DFT results

Crystal, Symmetry, Functional, Linear dichroism of the S K edge [Mb], Depth of the S K edge's first peak under the conduction band by the Bethe-Salpeter equation [eV]
CuGaSSe, I2_12_12_1, BSE on r2SCAN, 0.06, -0.3
ISY, Pmmn, BSE on r2SCAN, 0.18, -1.6
AgAlS4Sn, Imma, BSE on r2SCAN, 0.33, -0.1
AgInSSe, I2_12_12_1, BSE on r2SCAN, 0.09, -1.0